Computed values

## Cu1 La1 Mg4 (space group P-62m, #189)
r2SCAN meta-GGA results
formation energy per atom: -0.13 eV per atom

## F6 Hg3 Si1 (space group P2/m, #10)
r²SCAN+rVV10 results
formation energy per atom: -2.28 eV per atom